Simulation summary

PBEsol run on LaBiAl2O6 (space group I-42m) finished: directionally averaged hole effective mass (harmonic mean) = 1.211 mₑ
PBEsol run on MgCdSn2O6 (space group R3), -0.5% biaxial strain in the (0001) plane finished: directionally averaged hole effective mass (harmonic mean) = 2.071 mₑ, strain energy E_s = 0.737 meV atom⁻¹, average in-plane stress (σ_xx + σ_yy)/2 (tensile > 0) = -1.703 GPa
PBEsol run on CdZn3Se4 (space group P-43m), +1.6% biaxial strain in the (001) plane finished: directionally averaged hole effective mass (harmonic mean) = 0.190 mₑ, strain energy E_s = 2.257 meV atom⁻¹, average in-plane stress (σ_xx + σ_yy)/2 (tensile > 0) = 1.019 GPa
PBEsol run on SnPbSi2O8 (space group Imm2) finished: directionally averaged hole effective mass (harmonic mean) = 1.471 mₑ
PBE+D3(BJ) run on Na2BeSiO4 (space group Pc) finished: directionally averaged hole effective mass (harmonic mean) = 3.323 mₑ
rev-vdW-DF2 run on CrCoCl3Br3 (space group R3) (remark: doubtful) finished: directionally averaged hole effective mass (harmonic mean) = 3.255 mₑ
LDA run on Cd7ZnS8 (space group P3m1) finished: directionally averaged hole effective mass (harmonic mean) = 0.298 mₑ
LDA+U run on Hf3TiO8 (space group C222), +2% biaxial strain in the (001) plane, other dimensions held (remark: doubtful) finished: directionally averaged hole effective mass (harmonic mean) = 2.323 mₑ